α-alumina, $\mathrm{H_{i}}$ center, M$_{tot}$ = 1 μ_B at q = 0, M$_{tot}$ = 0 μ_B at q = -1 by r²SCAN + one-dimensional multiphonon theory with HSE06 coupling (remark: one charge is never the lowest (negative U); such values missed their lab check badly, and real capture can be far faster) => direct MPE electron capture cross section at 300 K (initial charge 0) 2.5e-14 cm²
clean AlN(10$\bar{1}$0), C atom (bonded to 2 O, and to N of the surface) of intact adsorbed CO2, at a coverage of 1.08/nm² by r²SCAN on r²SCAN+rVV10 geometries (remark: less sure, as electrons probably drifted into a level that the hole pulls down) => Bader charge on core-ionised C, counting the hole's positive charge 0.69 e, core-hole-induced increase in the adsorbate's Bader electron count (overestimates CT) 0.95
sinoite (disilicon dinitride oxide), interstitial F diffusion, path: the lowest for long-range travel along one line, charge -1 by PBEsol (remark: not checked against measurements) => activation energy for migration 0.89 eV, pressure derivative of the migration barrier, dE_m/dP 2.5 Å3, strain derivative of the migration barrier for biaxial strain in the (001) plane (tensile positive) -48 meV/%, dE_m/dε (uniaxial stress ∥ [100], tensile ε > 0) -68 meV/%
amorphous SiO2 with 4.1 Si-CH3 per nm², etch step (*O)2Si(CH3)2 + H2O(g) → (*O)2Si(CH3)(OH) + CH4(g) (H2O replacing CH3), at the Si that starts bonded to O at 1.64, O at 1.65, C at 1.84 and C at 1.85 Å, whose 1.85 Å bond breaks, 1.45 nm² cell by HSE06-D3(BJ)//r²SCAN+rVV10 (remark: not checked against measurements; one patch of a glass that a learned potential made; one site of one small amorphous model) => adsorption energy of the pre-reaction complex (negative if exothermic) -0.34 eV, ΔE$_{rxn}$ (separated reactants → separated products, best site found) -1.77 eV